DFT results

lithium metaphosphate in P4₁22
functional: r2SCAN meta-GGA
electronic permittivity by r2SCAN: 2.14

vacancy-ordered double perovskite Cs2SnBr6 in Fm-3m
functional: r2SCAN meta-GGA
electronic permittivity by r2SCAN: 3.38